DFT results

CuMnO2 (#2); mBJ; net magnetic moment μ: 0.00 μ_B/atom